DFT results

r2SCAN on r2SCAN+rVV10 geometries gives a surface Ru atom (bonded to 9 Ru, and to C of the adsorbate; 1.1 Å below the adsorbate-free surface's top heavy atom) beside reacted CF2 (split into CF (on Ru) and F (on Ru)) on Ru(0001) surface with a 1/4 ML p(2×2) oxygen adlayer in hcp hollow sites (at a coverage of 0.99/nm²) (remark: other products may be lower) a ground-state partial charge on Ru from Bader analysis of 0.14 e and a Bader charge on core-ionised Ru, counting the hole's positive charge of -0.19 e.
r2SCAN on r2SCAN+rVV10 geometries predicts that a surface Ru atom (bonded to 6 Al and 4 Ru, and to 3 C of the adsorbate; 0.3 Å above the adsorbate-free surface's top heavy atom) beside reacted thiophene (rearranged) on clean RuAl(110) surface (at a coverage of 1.00/nm²) (remark: other products may be lower) has a ground-state partial charge on Ru from Bader analysis of -0.98 e and a Bader charge on core-ionised Ru, counting the hole's positive charge of -0.96 e.